First-principles data

Calculations on aqueous [Si(C7H5O3)(OH)3] (tetrahedral, singlet, ligand bound by 1 carboxyl O, protonated at phenolic O; ligand, in any protonation state: salicylate) with B3LYP-D4/C-PCM with no outer waters yield a Si–O(carboxyl) distance of 1.687 angstrom, a minimum Si–OH bond distance of 1.616 angstrom and a maximum Si–O bond length to a hydroxide ligand of 1.625 angstrom.

Calculations on the aqueous [SiO2(C2H3O2)(OH)]²⁻ ion (tetrahedral, singlet, ligand bound by 1 carboxyl O; ligand, in any protonation state: acetate) with B3LYP-D4/C-PCM with no outer waters yield a Si–O(carboxyl) distance of 1.784 angstrom, a Si–O_oxo distance of 1.585 angstrom and a silicon–hydroxide bond length of 1.694 angstrom.